MS0 predicts that Sc2S in P63mc (at 3 GPa) has a volume of 20.2 Å3/atom. GGA-PBEsol gives Co3CuPt3 in Cm an average DOS within approximately ±0.2 eV of the Fermi level of 0.985 states/eV per atom, an electron spin polarization in an energy window around EF of -59.90 % and a largest single-site spin moment (m_max) of 1.862 Bohr magnetons. WC gives Ti5ZnTl2 in I4/mmm a calculated electronic band gap of 0.00 eV. GGA-PBEsol predicts that Bi2Np in Cmce has a volume of 28.6 Å3/atom. r²SCAN gives Al2Hf2O7 in C2/m a calculated electronic band gap of 4.28 eV. GGA-PBEsol gives Cu3Ni5 in Cmmm an average DOS within approximately ±0.2 eV of the Fermi level of 1.228 states/eV per atom, an electron spin polarization in an energy window around EF of -51.04 % and a largest single-site spin moment (m_max) of 0.465 Bohr magnetons. HSE gives Ga2InPAs2 in P3m1 (+1.5% biaxial strain in the (0001) plane) a calculated electronic band gap of 0.90 eV. MACE-MPA-0 (machine-learned potential) gives Cd4O8SiSn in P2/m a Voigt–Reuss–Hill shear modulus of 45.41 GPa, a Hill Young's modulus EH of 122.8 GPa, a ν_VRH of 0.353, a polycrystalline longitudinal elastic wave velocity vl of 5.347 km s⁻¹, a shear sound speed (polycrystalline) of 2.550 km s⁻¹ and a Debye temperature from elastic constants of 369.9 K.